First-principles data

## bare anatase TiO2(101), surface Ti atom (bonded to 5 O, and to O of the adsorbate; 0.7 Å below the adsorbate-free surface's top heavy atom) beside the adsorbed product of the step MoO2Cl2 → MoO2Cl* + Cl*, coverage 0.86 per nm²
PBEsol ΔSCF on r2SCAN+rVV10 geometries results
remark: its lab check passed, but had no case like this; its calibration, in a metal, may not carry over; the product may have lower forms; less sure for a transition metal in a compound
Ti 2p3/2 binding energy (referenced to the vacuum level of the adsorbate-free surface, calibrated to one measured line): 462.95 eV